Relaxed structures from a DFT study of perovskite SrHfO3 with 2 Na for Sr and 1 O vacancy in 8 formula units; lowest arrangement found, stress-free

They can include metastable forms, forms that only their symmetry keeps from distorting, and reference structures, such as a clean host or a free molecule. Many lattices were held, and may come from another functional. Learned potentials proposed many of the starting structures, and made any amorphous part.

A crystal, started in the perovskite structure (Hf8Na2Sr6O23), loosely relaxed in PBEsol with the lattice free:
{"group": "Pm", "cell": {"a": 8.06, "b": 8.178, "c": 8.133, "beta": 90.55}, "sites": [["Hf", "2c", 0.2469, 0.2499, 0.2415], ["Hf", "2c", 0.2521, 0.2478, 0.7412], ["Hf", "2c", 0.7482, 0.248, 0.2449], ["Hf", "2c", 0.7612, 0.2757, 0.7539], ["Na", "1a", 0.4628, 0, 0.4734], ["Na", "1b", 0.0341, 0.5, 0.0076], ["O", "1a", 0.2061, 0, 0.2293], ["O", "1a", 0.3094, 0, 0.7423], ["O", "1a", 0.8007, 0, 0.2731], ["O", "1b", 0.209, 0.5, 0.7341], ["O", "1b", 0.2901, 0.5, 0.2554], ["O", "1b", 0.6959, 0.5, 0.223], ["O", "1b", 0.8146, 0.5, 0.811], ["O", "2c", 0.2151, 0.2452, 0.4915], ["O", "2c", 0.2805, 0.2571, 0.9914], ["O", "2c", 0.4983, 0.2079, 0.2679], ["O", "2c", 0.509, 0.2993, 0.725], ["O", "2c", 0.7235, 0.1935, 0.9878], ["O", "2c", 0.7773, 0.2819, 0.5009], ["O", "2c", 0.9959, 0.1827, 0.7588], ["O", "2c", 0.9966, 0.2938, 0.2145], ["Sr", "1a", 0.013, 0, 0.4962], ["Sr", "1a", 0.4801, 0, 0.0166], ["Sr", "1a", 0.9853, 0, 0.0085], ["Sr", "1b", 0.0171, 0.5, 0.4677], ["Sr", "1b", 0.4821, 0.5, 0.9919], ["Sr", "1b", 0.5042, 0.5, 0.4796]]}

A crystal, started in the perovskite structure (8 Hf, 2 Na, 23 O and 6 Sr atoms), loosely relaxed in PBEsol with the lattice free:
39
Lattice="8.1157 0.0003 0.0198 0.0002 8.1672 0.0119 0.0197 0.0118 8.1002" pbc="T T T"
Sr 8.026 0.105 0.021
O 2.136 1.537 0.034
O 5.914 1.688 0.046
O 6.25 6.506 0.063
O 1.836 6.642 0.066
O 2.442 4.084 1.568
O 0.05 1.961 1.852
Hf 2.076 2.221 1.945
O 5.826 4.088 1.853
O 4.007 6.608 1.936
Hf 2.087 5.944 1.959
Hf 6.061 2.035 2.057
Hf 6.099 6.133 2.064
O 3.991 1.632 2.268
O 0.068 6.061 2.297
O 6.286 8.167 2.453
O 1.824 2.265 3.993
O 2.285 5.912 4.016
O 6.267 2.366 4.093
O 5.844 5.849 4.109
Sr 4.16 8.023 4.069
Sr 8.013 0.146 4.212
Sr 4.136 4.062 4.155
Sr 8.071 4.194 4.308
O 2.311 0.014 5.738
O 5.851 0.019 5.826
O 8.12 6.415 5.828
O 4.053 2.375 5.974
Hf 2.033 2.055 6.106
Hf 6.077 2.084 6.143
Hf 2.029 6.145 6.134
O 8.113 1.71 6.204
O 1.681 4.1 6.248
Hf 6.1 6.125 6.166
O 6.41 4.104 6.345
O 4.057 5.902 6.354
Na 8.008 4.046 8.041
Na 4.313 4.067 7.972
Sr 4.098 8.109 8.012

A crystal, started in the perovskite structure (8 Hf, 2 Na, 23 O and 6 Sr atoms), loosely relaxed in PBEsol with the lattice free:
39
Lattice="8.1643 -0.0002 -0.011 -0.0002 8.1046 0.0137 -0.0109 0.0137 8.1124" pbc="T T T"
O 6.429 5.891 0.039
Sr 8.031 7.968 0.037
O 1.586 1.743 0.122
O 6.581 2.094 0.064
O 1.771 6.323 0.072
Sr 3.989 7.958 0.114
O 4.081 2.439 1.584
O 5.971 0.031 1.79
O 4.08 5.894 1.766
O 1.517 4.009 1.932
Hf 2.228 2.102 2.027
Hf 5.939 2.083 1.994
Hf 2.029 6.044 2.101
Hf 6.111 6.009 2.077
O 6.625 3.983 2.22
O 2.338 0.055 2.273
O 0 6.432 2.347
O 6.11 1.739 4.009
O 2.075 2.233 4.058
Sr 0.106 4.075 4.109
O 2.275 5.829 4.125
O 5.895 6.302 4.095
Sr 3.991 7.984 4.285
Sr 7.999 7.978 4.276
Na 3.942 4.132 4.428
O 8.134 2.324 5.888
O 8.131 5.78 5.879
O 1.722 8.075 5.897
O 5.744 4.004 5.998
Hf 6.092 2.008 6.121
Hf 6.057 6.002 6.136
Hf 1.995 2.003 6.163
Hf 2.016 6.03 6.169
O 4.045 1.6 6.275
O 4.046 6.401 6.349
O 6.413 8.064 6.267
O 2.232 4.016 6.464
Sr 0.009 4.042 8.039
Na 4.097 4.248 7.986

A crystal, started in the perovskite structure (Hf8Na2Sr6O23), loosely relaxed in PBEsol with the lattice free:
{"group": "Pm", "cell": {"a": 8.119, "b": 8.155, "c": 8.125, "beta": 90.05}, "sites": [["Hf", "2c", 0.2437, 0.2521, 0.7508], ["Hf", "2c", 0.2457, 0.2481, 0.2549], ["Hf", "2c", 0.747, 0.252, 0.2517], ["Hf", "2c", 0.754, 0.231, 0.747], ["Na", "1a", 0.0348, 0, 0.4847], ["Na", "1a", 0.4504, 0, 0.5175], ["O", "1a", 0.2191, 0, 0.719], ["O", "1a", 0.2916, 0, 0.2771], ["O", "1a", 0.716, 0, 0.2097], ["O", "1a", 0.8098, 0, 0.7602], ["O", "1b", 0.2104, 0.5, 0.2208], ["O", "1b", 0.2814, 0.5, 0.7976], ["O", "1b", 0.7963, 0.5, 0.2478], ["O", "2c", 0.2254, 0.2103, 0.0027], ["O", "2c", 0.2592, 0.2935, 0.5026], ["O", "2c", 0.4967, 0.2927, 0.2309], ["O", "2c", 0.5025, 0.2303, 0.7724], ["O", "2c", 0.7272, 0.2901, 0.5062], ["O", "2c", 0.7615, 0.2881, 0.9911], ["O", "2c", 0.9918, 0.3112, 0.7388], ["O", "2c", 0.9957, 0.2075, 0.2701], ["Sr", "1a", 0.4727, 0, 0.0131], ["Sr", "1a", 0.9993, 0, 0.0279], ["Sr", "1b", 0.0008, 0.5, 0.9969], ["Sr", "1b", 0.0013, 0.5, 0.4861], ["Sr", "1b", 0.4891, 0.5, 0.4806], ["Sr", "1b", 0.4987, 0.5, 0.0071]]}

A crystal, started in the perovskite structure (Hf8Na2Sr6O23), loosely relaxed in PBEsol with the lattice free:
{"group": "C2", "cell": {"a": 11.468, "b": 11.444, "c": 8.169, "beta": 90.09}, "sites": [["Hf", "4c", 0.0009, 0.7576, 0.7259], ["Hf", "4c", 0.0012, 0.2468, 0.7508], ["Hf", "4c", 0.2477, 0.4981, 0.2483], ["Hf", "4c", 0.2498, 0.4963, 0.754], ["Na", "2a", 0, 0.4831, 0], ["Na", "2b", 0, 0.0137, 0.5], ["O", "2a", 0, 0.2804, 0], ["O", "2b", 0, 0.2146, 0.5], ["O", "2b", 0, 0.8093, 0.5], ["O", "4c", 0.1121, 0.6195, 0.294], ["O", "4c", 0.1172, 0.1146, 0.2079], ["O", "4c", 0.1181, 0.8778, 0.8109], ["O", "4c", 0.1203, 0.3777, 0.703], ["O", "4c", 0.1333, 0.8578, 0.1896], ["O", "4c", 0.1361, 0.6408, 0.7264], ["O", "4c", 0.1382, 0.3582, 0.2874], ["O", "4c", 0.1402, 0.1362, 0.786], ["O", "4c", 0.208, 0.4996, 0.0011], ["O", "4c", 0.2186, 0.0038, 0.4989], ["Sr", "2a", 0, 0.002, 0], ["Sr", "2b", 0, 0.489, 0.5], ["Sr", "4c", 0.2328, 0.235, 0.5089], ["Sr", "4c", 0.2365, 0.2526, 0.0177]]}

A crystal, started in the perovskite structure (Hf8Na2Sr6O23), relaxed in PBEsol with the lattice free:
{"group": "Pm", "cell": {"a": 8.084, "b": 8.168, "c": 8.118, "beta": 90.5}, "sites": [["Hf", "2c", 0.2446, 0.2501, 0.2479], ["Hf", "2c", 0.2554, 0.227, 0.7614], ["Hf", "2c", 0.7439, 0.2476, 0.2453], ["Hf", "2c", 0.7478, 0.2497, 0.7507], ["Na", "1a", 0.5321, 0, 0.0124], ["Na", "1a", 0.9736, 0, 0.0302], ["O", "1a", 0.197, 0, 0.2385], ["O", "1a", 0.3021, 0, 0.8101], ["O", "1a", 0.7175, 0, 0.7089], ["O", "1a", 0.775, 0, 0.2904], ["O", "1b", 0.2888, 0.5, 0.2827], ["O", "1b", 0.7134, 0.5, 0.2177], ["O", "1b", 0.7897, 0.5, 0.7711], ["O", "2c", 0.0072, 0.2403, 0.711], ["O", "2c", 0.2232, 0.3105, 0.9944], ["O", "2c", 0.2779, 0.2255, 0.5065], ["O", "2c", 0.4926, 0.3107, 0.7664], ["O", "2c", 0.4941, 0.2102, 0.2207], ["O", "2c", 0.7199, 0.2838, 0.4971], ["O", "2c", 0.7788, 0.223, 0.9973], ["O", "2c", 0.9952, 0.2913, 0.2771], ["Sr", "1a", 0.0011, 0, 0.4903], ["Sr", "1a", 0.5089, 0, 0.4715], ["Sr", "1b", 0.4835, 0.5, 0.0127], ["Sr", "1b", 0.502, 0.5, 0.5031], ["Sr", "1b", 0.9667, 0.5, 0.5001], ["Sr", "1b", 0.977, 0.5, 0.0203]]}

A crystal, started in the perovskite structure (Hf8Na2Sr6O23), relaxed in r2SCAN+rVV10 with the lattice free:
{"group": "Pm", "cell": {"a": 8.086, "b": 8.168, "c": 8.119, "beta": 90.44}, "sites": [["Hf", "2c", 0.2446, 0.2496, 0.2468], ["Hf", "2c", 0.2556, 0.2267, 0.7617], ["Hf", "2c", 0.744, 0.2473, 0.2454], ["Hf", "2c", 0.7477, 0.2494, 0.7511], ["Na", "1a", 0.5336, 0, 0.0128], ["Na", "1a", 0.971, 0, 0.0319], ["O", "1a", 0.1967, 0, 0.2357], ["O", "1a", 0.3042, 0, 0.8099], ["O", "1a", 0.7172, 0, 0.7112], ["O", "1a", 0.7752, 0, 0.2878], ["O", "1b", 0.2863, 0.5, 0.2828], ["O", "1b", 0.714, 0.5, 0.2201], ["O", "1b", 0.7876, 0.5, 0.7709], ["O", "2c", 0.0072, 0.2407, 0.713], ["O", "2c", 0.2237, 0.3104, 0.9941], ["O", "2c", 0.2763, 0.2253, 0.5065], ["O", "2c", 0.4925, 0.3099, 0.7657], ["O", "2c", 0.494, 0.2108, 0.2206], ["O", "2c", 0.7206, 0.2808, 0.4974], ["O", "2c", 0.7775, 0.2228, 0.9975], ["O", "2c", 0.9952, 0.2898, 0.2762], ["Sr", "1a", 0.0005, 0, 0.4903], ["Sr", "1a", 0.5088, 0, 0.4733], ["Sr", "1b", 0.4856, 0.5, 0.0123], ["Sr", "1b", 0.5025, 0.5, 0.502], ["Sr", "1b", 0.9706, 0.5, 0.4997], ["Sr", "1b", 0.9775, 0.5, 0.019]]}

A crystal, started in the perovskite structure (Hf8Na2Sr6O23), relaxed in LDA with the lattice free:
{"group": "Pm", "cell": {"a": 8.007, "b": 8.096, "c": 8.046, "beta": 90.55}, "sites": [["Hf", "2c", 0.2443, 0.2499, 0.2475], ["Hf", "2c", 0.2557, 0.2268, 0.7617], ["Hf", "2c", 0.7433, 0.2476, 0.2453], ["Hf", "2c", 0.7479, 0.2494, 0.751], ["Na", "1a", 0.5335, 0, 0.012], ["Na", "1a", 0.9719, 0, 0.0348], ["O", "1a", 0.193, 0, 0.2378], ["O", "1a", 0.3055, 0, 0.8129], ["O", "1a", 0.7164, 0, 0.7069], ["O", "1a", 0.7761, 0, 0.2921], ["O", "1b", 0.2909, 0.5, 0.2826], ["O", "1b", 0.7116, 0.5, 0.2159], ["O", "1b", 0.7912, 0.5, 0.7722], ["O", "2c", 0.0073, 0.2398, 0.7076], ["O", "2c", 0.2215, 0.3121, 0.9941], ["O", "2c", 0.2803, 0.2242, 0.5061], ["O", "2c", 0.4929, 0.3125, 0.7675], ["O", "2c", 0.4937, 0.2072, 0.217], ["O", "2c", 0.7178, 0.285, 0.4969], ["O", "2c", 0.7824, 0.2205, 0.9973], ["O", "2c", 0.995, 0.2933, 0.2785], ["Sr", "1a", 0.0019, 0, 0.4908], ["Sr", "1a", 0.5093, 0, 0.4706], ["Sr", "1b", 0.4815, 0.5, 0.0134], ["Sr", "1b", 0.5006, 0.5, 0.505], ["Sr", "1b", 0.9659, 0.5, 0.5017], ["Sr", "1b", 0.976, 0.5, 0.0217]]}
